Simulation summary

YMg₂Zr₅CN₇ [I4mm] was studied in r2SCAN, from the optical spectrum, where its intraband plasma energy ħω_p equals 4.74 eV.
Mg₂HfIr₂Cu [P4/mmm] was studied in r2SCAN, where its ρph(300 K) along the best-conducting direction (r2SCAN) equals 6.64 μΩ cm, its r2SCAN electrical resistivity anisotropy ratio (max/min) equals 2.05, its electrical resistivity due to phonon scattering at 77 K, calculated with Ziman's formula and the r2SCAN functional equals 1.83 μΩ cm, its r2SCAN relative temperature coefficient of the electron-phonon resistivity, d(ln ρ)/dT, at 300 K equals 0.357 % per K, its electron transport lifetime τtr at 300 K (Drude model, r2SCAN) equals 23.0 fs and its Drude plasma frequency calculated with r2SCAN equals 4.59 eV.